Simulation summary

Crystal	Symmetry	Case	experimental value	Method	Result
YIr2O6	P-31m	-	-	DFT (r2SCAN)	free path beyond which half of the heat is carried at 300 K by the Boltzmann equation in r2SCAN 33.0 nm; share of the heat-carrying phonons' scattering that is by four-phonon collisions at 300 K by the Boltzmann equation in r2SCAN 3.0 %
Sc3Mg7N2	R-3m	pair: Mg Sc	-	PET-MAD scaled to r2SCAN, in a cluster expansion on structures that the potential relaxed and DFT didn't	ordering energy by a learned potential's cluster expansion, scaled to DFT 316 meV per atom
zinc(II) oxide	F-43m	temperature: 300	ZnO (P63mc): thermal conductivity 54 W/(m K) (single crystal, along c, 300 K)	hybrid DFT (HSE06)	lattice thermal conductivity along c at 300 K by the Boltzmann equation in HSE06 59.62 W/(m K)
TmOBr	R-3m	temperature: 300	-	r2SCAN+D4	mean lattice thermal conductivity with one isotope of each element at 300 K by the Boltzmann equation in r2SCAN 11.89 W/(m K); share of the heat-carrying phonons' scattering that is by four-phonon collisions at 300 K by the Boltzmann equation in r2SCAN 7.0 %; free path beyond which half of the heat is carried at 300 K by the Boltzmann equation in r2SCAN 43.0 nm
LaCuO3	Cmme	-	-	r2SCAN+U	formation energy -2.24 eV per atom
Na5C8S2	Imm2	-	-	DFT (r2SCAN)	formation energy -0.46 eV per atom
MgRhBi	Ima2	-	-	r2SCAN+rVV10	bulk modulus 93 GPa
SiPF7	R3m	-	-	r2SCAN+rVV10	net magnetic moment 0.00 μB per atom
Cs2PbGe	C2	temperature: 300	-	r2SCAN+rVV10	lattice thermal conductivity along c at 300 K by the Boltzmann equation in r2SCAN 0.22 W/(m K)
CdGe8S	R3m	-	-	hybrid DFT (HSE06)	computed band gap 0.46 eV
lanthanum tritelluride	Cmcm	-	-	r2SCAN+rVV10	shear modulus 24 GPa; Young's modulus 60 GPa
Li3Pt2In3	P-4m2	wavelength: 633, thickness: 10	-	r2SCAN, from the optical spectrum	plasma energy of the free electrons 6.60 eV
Zr2MoN2	P4/nmm	-	-	phonons alone in PBEsol, at 300 K	mean free path of electrons at 300 K 15.0 nm
SrLaNiH5	P2_1/c	-	-	DFT (r2SCAN)	net magnetic moment 0.00 μB per atom
HgZnTe2	P-4m2	-	-	DFT (r2SCAN)	bulk modulus 45 GPa
(11-20)-oriented In3Al2BiSb4 surface	R3m	-	-	r2SCAN+rVV10	ionization potential 4.79 eV
CdInTeI	R3m	-	-	r2SCAN+rVV10, harmonic	lowest optical phonon at Γ (negative if imaginary) by r2SCAN 26 cm⁻¹; highest phonon at Γ without the LO shift by r2SCAN 134 cm⁻¹; lowest phonon among the waves that double the cell (negative if imaginary) by r2SCAN -13 cm⁻¹; most imaginary phonon (negative, or 0 if there is none) by r2SCAN -13 cm⁻¹; top of the phonon spectrum by r2SCAN 153 cm⁻¹
Hf2CSe MAX phase	-	-	-	DFT (r2SCAN)	net magnetic moment 0.00 μB per atom
Sc2Hf5N8	I4/mmm	-	-	DFT-PBEsol	shear modulus 174 GPa; Young's modulus 419 GPa
(010)-oriented Ag2InGaTe2Se2 surface	Pc	-	-	DFT (r2SCAN)	surface energy 0.26 J/m²
tripotassium vanadate	Pnma	temperature: 300	-	Boltzmann equation in r2SCAN+rVV10	mean width of the phonons, as a share of their frequency, at 300 K by the Boltzmann equation in r2SCAN 11.58 %
(102)-oriented Ba6SrBi3F8 surface	P4/mmm	-	-	r2SCAN+rVV10	surface energy 0.58 J/m²
CoAlO3	R-3	-	-	DFT (r2SCAN)	formation energy -2.27 eV per atom
Cs3MnH5	I4/mcm	-	-	hybrid DFT (HSE06)	birefringence at 193 nm on HSE06's bands 0.109; refractive index at 193 nm on HSE06's bands 1.70
LiTaIrAl	F-43m	temperature: 300	-	Boltzmann equation in the hybrid HSE06	mean lattice thermal conductivity at 300 K by the Boltzmann equation in HSE06 41.25 W/(m K); lattice thermal conductivity in its worst direction at 300 K by the Boltzmann equation in HSE06 41.25 W/(m K); ratio of the best direction's lattice thermal conductivity to the worst's at 300 K by the Boltzmann equation in HSE06 1.00; mean width of the phonons, as a share of their frequency, in HSE06 at 300 K 0.4 %; share of the lattice thermal conductivity that is tunnelling between modes at 300 K by the Boltzmann equation in HSE06 0.57 %
HoNbB4	P6/mmm	-	-	DFT (r2SCAN)	resistivity at 300 K 8.5 μΩ cm
CsKIn2Sb8	P2	-	-	hybrid DFT (HSE06)	computed band gap 1.59 eV
GaCrVO4Cl	C2/m	-	-	r2SCAN+U	volume 12.3 Å³ per atom
Bi4Ti3O12	Aea2	(111) surface	-	DFT (r2SCAN)	surface energy 0.92 J/m²
CsInTe2	I-42d	temperature: 300, bands: hse06, carriers: electrons, doping: 19	-	phonons at Γ and the response to a field (r2SCAN+rVV10)	static permittivity, as AMSET was given it 10.1; polar phonon's effective energy 13 meV
SrMnTh2N5	I4/mcm	-	-	DFT (r2SCAN)	computed band gap 0.00 eV
NiPtS2	Pmna	-	-	r2SCANh	net magnetic moment 0.00 μB per atom